Task: estimate the DFT (PBEsol) result for zinc-blende BP (biaxial ε_∥ = -2.4%, (001) plane).
Answer: directional harmonic mean hole mass ⟨1/m_h*⟩⁻¹ 0.268 m_e, strain energy 17.78 meV atom⁻¹ and average in-plane stress (tensile positive) -10.18 GPa

Q: What does DFT-LDA give for trigonal CaZn2N2 [P-3m1]?
A: The directional harmonic mean hole mass ⟨1/m_h*⟩⁻¹ is 0.330 m_e.

Task: estimate the DFT (r2SCAN) result for trigonal Al3P2N [P3m1].
Answer: directional harmonic mean hole mass ⟨1/m_h*⟩⁻¹ 0.391 m_e

Q: What does DFT-LDA give for tetragonal Ga2ScN3 [I-4m2]?
A: The directional harmonic mean hole mass ⟨1/m_h*⟩⁻¹ is 0.950 m_e.

Task: estimate the PBE+D3(BJ) result for MgZnO2 [P4/mmm] (+4.5% shear strain between [001] and [100]) (remark: doubtful).
Answer: directional harmonic mean hole mass ⟨1/m_h*⟩⁻¹ 0.754 m_e

Task: estimate the RPBE+D3(BJ) result for wurtzite AlN [P63mc] (biaxial ε_∥ = +2%, (0001) plane).
Answer: directional harmonic mean hole mass ⟨1/m_h*⟩⁻¹ 0.653 m_e

Q: What does DFT (PBEsol) give for Cs2AgSbCl6 double perovskite (biaxial ε_∥ = +3.6%, (111) plane)?
A: The directional harmonic mean hole mass ⟨1/m_h*⟩⁻¹ is 0.393 m_e, the strain energy is 8.265 meV atom⁻¹ and the average in-plane stress (tensile positive) is 1.266 GPa.

Task: estimate the DFT (PBEsol) result for Tl2InGaSe4 [I-42m].
Answer: directional harmonic mean hole mass ⟨1/m_h*⟩⁻¹ 0.447 m_e, arithmetic mean of the Voigt and Reuss shear moduli 14.86 GPa, modulus of elasticity (Hill average) 38.49 GPa, ω_max(Γ) of the simulation cell 247.7 cm⁻¹, alloy formation enthalpy from the I4/mcm parent compounds TlInSe2 and TlGaSe2 1.182 meV atom⁻¹ and Poisson's ratio ν_H in the Hill approximation 0.295

Q: What does SCAN give for ZrHfO4 [I41/a] (on the lattice of ZrGeO4)?
A: The directional harmonic mean hole mass ⟨1/m_h*⟩⁻¹ is 1.094 m_e.

Q: What does DFT (r2SCAN) give for cubic Rb2AgBiCl6 [Fm-3m]?
A: The directional harmonic mean hole mass ⟨1/m_h*⟩⁻¹ is 0.420 m_e.

Task: estimate the DFT (PBEsol) result for O3-NaRhO2 (remark: doubtful).
Answer: directional harmonic mean hole mass ⟨1/m_h*⟩⁻¹ 8.783 m_e

Task: estimate the DFT (PBEsol) result for InAlN2 [R3m].
Answer: directional harmonic mean hole mass ⟨1/m_h*⟩⁻¹ 0.337 m_e, arithmetic mean of the Voigt and Reuss shear moduli 75.03 GPa, modulus of elasticity (Hill average) 194.9 GPa, elastic stiffness constant C11 277.5 GPa and elastic stiffness constant C12 102.1 GPa

Measurements on GaP (F-43m) find a hole mass of 0.67 m_e (300 K).
Q: What does DFT (r2SCAN) give for zinc-blende GaP [F-43m]?
A: The directional harmonic mean hole mass ⟨1/m_h*⟩⁻¹ is 0.224 m_e.

Task: estimate the DFT (PBE) result for alpha-Li2O.
Answer: directional harmonic mean hole mass ⟨1/m_h*⟩⁻¹ 1.366 m_e

Task: estimate the r2SCAN+D3(BJ) result for cubic LiAg3Cl4 [Pm-3m].
Answer: directional harmonic mean hole mass ⟨1/m_h*⟩⁻¹ 0.755 m_e and alloy formation enthalpy from the Fm-3m parent compounds AgCl and LiCl 27.17 meV atom⁻¹

Q: What does DFT (r2SCAN) give for cubic KBr [Fm-3m] (lattice fixed to that of RbBr)?
A: The directional harmonic mean hole mass ⟨1/m_h*⟩⁻¹ is 1.735 m_e.

Q: What does DFT (PBEsol) give for orthorhombic FeAs2 [Pnnm] (remark: doubtful: the gap is so narrow that the bands may be inverted)?
A: The directional harmonic mean hole mass ⟨1/m_h*⟩⁻¹ is 0.615 m_e.

Q: What does DFT (PBEsol) give for tetragonal LiBGeO4 [I-4] (biaxial ε_∥ = -0.8%, (001) plane) (remark: doubtful)?
A: The directional harmonic mean hole mass ⟨1/m_h*⟩⁻¹ is 3.783 m_e.

Task: estimate the mBJ+SOC result for KLiTe [P4/nmm] (at 4 GPa) (remark: doubtful).
Answer: directional harmonic mean hole mass ⟨1/m_h*⟩⁻¹ 0.821 m_e

Q: What does rSCAN give for trigonal YAlN2 [P3m1] ((0001)-plane biaxial strain: +2%, cell clamped out of plane) (remark: doubtful)?
A: The directional harmonic mean hole mass ⟨1/m_h*⟩⁻¹ is 3.036 m_e.

Task: estimate the vdW-DF-C09 result for cubic CaSiF6 [Fm-3m] (remark: doubtful).
Answer: directional harmonic mean hole mass ⟨1/m_h*⟩⁻¹ 4.667 m_e

Task: estimate the r2SCAN+D4 result for B1 NaF (-2% [110] uniaxial strain).
Answer: directional harmonic mean hole mass ⟨1/m_h*⟩⁻¹ 2.359 m_e, strain energy 1.499 meV atom⁻¹ and uniaxial stress σ (positive in tension) -1.806 GPa

Task: estimate the PBE+D3 result for cubic BN (biaxial ε_∥ = +1%, (110) plane).
Answer: directional harmonic mean hole mass ⟨1/m_h*⟩⁻¹ 0.523 m_e, strain energy 3.483 meV atom⁻¹ and average in-plane stress (tensile positive) 9.748 GPa

Task: estimate the mBJ result for cristobalite-type BPO4 [I-4] (under 3 GPa pressure) (remark: doubtful).
Answer: directional harmonic mean hole mass ⟨1/m_h*⟩⁻¹ 4.667 m_e

Q: What does DFT (PBEsol) give for rorisite (CaFCl) [P4/nmm] (+3% biaxial strain in the (001) plane) (remark: doubtful)?
A: The directional harmonic mean hole mass ⟨1/m_h*⟩⁻¹ is 1.567 m_e.

Q: What does DFT (PBE) give for tetragonal GaAl2P2As [I-4m2]?
A: The directional harmonic mean hole mass ⟨1/m_h*⟩⁻¹ is 0.253 m_e.

Task: estimate the DFT-LDA result for cubic NbFeAs [F-43m].
Answer: directional harmonic mean hole mass ⟨1/m_h*⟩⁻¹ 0.879 m_e, arithmetic mean of the Voigt and Reuss shear moduli 107.1 GPa, modulus of elasticity (Hill average) 276.2 GPa, elastic stiffness constant C11 372.5 GPa and elastic stiffness constant C12 141.6 GPa

Task: estimate the DFT (PBEsol) result for zinc-blende BeS [F-43m] (at 9 GPa).
Answer: directional harmonic mean hole mass ⟨1/m_h*⟩⁻¹ 0.435 m_e, arithmetic mean of the Voigt and Reuss shear moduli 71.96 GPa, modulus of elasticity (Hill average) 182.3 GPa, elastic stiffness constant C11 195.9 GPa and elastic stiffness constant C12 97.45 GPa

Q: What does DFT (PBEsol) give for half-Heusler TiCoAs [F-43m] (remark: doubtful)?
A: The directional harmonic mean hole mass ⟨1/m_h*⟩⁻¹ is 1.349 m_e.

Q: What does revTPSS give for tetragonal GaAl2N3 [I4/mmm] (+3% [100] uniaxial strain) (remark: doubtful)?
A: The directional harmonic mean hole mass ⟨1/m_h*⟩⁻¹ is 0.528 m_e.

Task: estimate the TPSS result for magnesite (MgCO3) [R-3c] (-1% biaxial strain in the (0001) plane).
Answer: directional harmonic mean hole mass ⟨1/m_h*⟩⁻¹ 3.023 m_e, strain energy 1.903 meV atom⁻¹ and average in-plane stress (tensile positive) -2.878 GPa

When unstrained SiC (3C, F-43m) is measured, the hole mass is 0.45 m_e.
Task: estimate the GLLB-SC result for β-SiC (biaxial ε_∥ = +1.5%, (110) plane).
Answer: directional harmonic mean hole mass ⟨1/m_h*⟩⁻¹ 0.498 m_e